According to HSE06, Na4CuAgCl6 (Cmmm) has a theoretical VBM–CBM gap of 2.9 eV. According to HISS+SOC, the (100) surface plane of zirconium rhodium germanide Zr₄RhGe (I422) (film 13.1 angstroms in thickness) has a work function Φ of 3.1 eV. At the PBEsol level, the neutral In vacancy (V_In) (site 2 of 2) in CaIn₆Sn intermetallic (P4/mmm) (periodic cell with 32 atoms) shows a DOS within ~0.4 eV of E_F of 0.452 states/eV per atom. According to r²SCAN, a Ti atom occupying a vanadium lattice site (Ti_V) in zirconium vanadium germanide ZrVGe (I4/mmm) (substituted fraction x = 1/10) has an a-axis length of 3.741 angstrom, a unit cell dimension c of 14.58 angstrom, an average nearest-neighbor distance at the 8-coordinate dopant site of 2.689 angstrom and a relative change in volume per atom of 0.743 %.